{"formula": "Mg2Zn5S6Se", "sg": "R3m", "case": "Al substituting for Zn (site 5 of 5), 1 in 15", "xc": "HSE06", "computed max. energy gap near EF [eV]": 2.538, "computed E_LUMO − E_HOMO [eV]": 0.000}
{"formula": "Bi1 I6 Na1 Tl2", "sg": "No. 146", "case": "Pb_Tl (site 1 of 2), 25% Pb substitution", "xc": "GW (G₀W₀@r²SCAN)", "computed max. energy gap near EF [eV]": 1.637, "computed E_LUMO − E_HOMO [eV]": 1.428}